{"compound": "MnCuS2", "space_group": "P63/mmc", "method": "PBEsol+SOC", "N(E) within ~0.2 eV of E_F [states/eV per atom]": 0.372, "largest on-site spin moment [μB]": 2.011, "maximum absolute m_orb over all atomic sites [μB]": 0.010}
{"compound": "AlAgPtRu", "space_group": "F-43m", "method": "GGA-PBEsol", "N(E) within ~0.2 eV of E_F [states/eV per atom]": 1.136, "avg. Fermi velocity v_F [10⁵ m/s]": 2.433, "DOS spin polarization near E_F [%]": -18.14, "largest on-site spin moment [μB]": 0.481}
{"compound": "SnSTe", "space_group": "P2/m", "method": "r2SCAN+rVV10", "N(E) within ~0.2 eV of E_F [states/eV per atom]": 0.163}
{"compound": "Ir2Pd3RuSi3", "space_group": "Amm2", "method": "BEEF-vdW", "N(E) within ~0.2 eV of E_F [states/eV per atom]": 0.616}
{"compound": "SnIn2Pt6Sb", "space_group": "P-6m2", "method": "HSE", "N(E) within ~0.2 eV of E_F [states/eV per atom]": 0.318}
{"compound": "Pb2PtLaSi", "space_group": "I4mm", "system": "+2.4% uniaxial strain along [110]", "method": "OFR2", "N(E) within ~0.2 eV of E_F [states/eV per atom]": 0.306}
{"compound": "Zr3Mo3Ge2Si", "space_group": "P-62m", "system": "on the lattice of Zr3Ru3Ge2Si", "method": "HSE", "N(E) within ~0.2 eV of E_F [states/eV per atom]": 0.795}
{"compound": "Nb2CSe2", "space_group": "P-3m1", "method": "HSE06+D3(BJ)", "N(E) within ~0.2 eV of E_F [states/eV per atom]": 0.167}
{"compound": "PtNiNb2", "space_group": "P2/m", "system": "-0.75% biaxial strain in the (001) plane", "method": "r²SCAN", "N(E) within ~0.2 eV of E_F [states/eV per atom]": 0.938, "energy difference ΔE with respect to the unstrained lattice [meV atom⁻¹]": 2.294, "mean in-plane stress (negative in compression) [GPa]": -3.035}
{"compound": "Re", "space_group": "P63/mmc", "method": "GGA-PBEsol", "N(E) within ~0.2 eV of E_F [states/eV per atom]": 0.706, "avg. Fermi velocity v_F [10⁵ m/s]": 5.397}
{"compound": "AlNiBa2", "space_group": "R3m", "system": "on the lattice of Ba2PtAl", "method": "GGA-PBEsol", "N(E) within ~0.2 eV of E_F [states/eV per atom]": 1.068, "avg. Fermi velocity v_F [10⁵ m/s]": 2.708}
{"compound": "MnS2", "space_group": "P63mc", "system": "-3.6% biaxial strain in the (0001) plane", "method": "r2SCAN+rVV10", "N(E) within ~0.2 eV of E_F [states/eV per atom]": 0.158, "DOS spin polarization near E_F [%]": -17.83, "largest on-site spin moment [μB]": 3.019, "mean in-plane stress (negative in compression) [GPa]": -6.032, "lab value": "unstrained MnS2 (pyrite, Pa-3): ordered moment = 5 μB (for Mn)"}
{"compound": "In3CdCo4", "space_group": "P4/mmm", "method": "r²SCAN", "N(E) within ~0.2 eV of E_F [states/eV per atom]": 0.530, "G_H [GPa]": 72.25, "Hill-averaged Young's modulus [GPa]": 186.6, "c11 [GPa]": 211.3, "c12 [GPa]": 120.6, "c13 [GPa]": 115.8}
{"compound": "Sn3GaPt2Ca2", "space_group": "Cm", "system": "at 1 GPa", "method": "v2-sregTM", "N(E) within ~0.2 eV of E_F [states/eV per atom]": 0.310}
{"compound": "Pd7Fe", "space_group": "Fm-3m", "method": "GGA-PBEsol", "N(E) within ~0.2 eV of E_F [states/eV per atom]": 1.328, "DOS spin polarization near E_F [%]": -32.41, "G_H [GPa]": 69.70, "Hill-averaged Young's modulus [GPa]": 187.5, "c11 [GPa]": 256.4, "c12 [GPa]": 174.4}
{"compound": "L12 NbRu3", "space_group": "Pm-3m", "system": "+2.4% uniaxial strain along [110]", "method": "r²SCAN", "N(E) within ~0.2 eV of E_F [states/eV per atom]": 1.100, "avg. Fermi velocity v_F [10⁵ m/s]": 4.821, "uniaxial stress σ (positive in tension) [GPa]": 7.595}